DFT results

Formula; Space group; System; Functional; Remark; Result
Ti6IrCo; I4/mmm; -; DFT-PBEsol; -; net spin moment 0.08 μB per atom
Ru₂Si; P6₃/mmc, no. 194; -; DFT (r2SCAN); -; formation energy -0.14 eV/atom
RbNaMnH₆; F4̄3m, no. 216; cell parameters taken from KNaMnH₆; rSCAN; -; highest spin magnetic moment among all atomic sites 3.046 μ_B
Na2SrSe2; P-3m1; +1% biaxial strain in the (11-20) plane; DFT (r2SCAN); -; "directionally averaged hole effective mass (harmonic mean) 0.763 m_0; E_strain 0.984 meV per atom; average in-plane stress (tensile positive) 0.649 GPa"
Ag₃BiSe₄; I4̄2m, no. 121; biaxially strained by -2.4% in the (001) plane; DFT-PBEsol; -; V/N 27.1 Å^3/atom
CrMoN₂; P3̄m1, no. 164; -; PET-OMat-S (machine-learned potential); without LO-TO splitting; maximum zone-center phonon frequency (no LO-TO splitting) 604 1/cm
Fe₂Ni₃Ge; P3̄m1, no. 164; under 1.5 GPa; DFT-PBEsol; -; "unit-cell parameter a 3.961 angstrom; lattice parameter c 9.828 angstrom; crystal density 8.965 g/cm^3; average nearest-neighbor distance 2.349 angstrom; smallest first-neighbour distance of iron 2.313 angstrom; maximum first-shell Fe–neighbour separation r_max 2.685 angstrom"
Ni₆InO₈; Fm3̄m, no. 225; -; DFT-PBEsol; -; net spin moment 0.04 μB per atom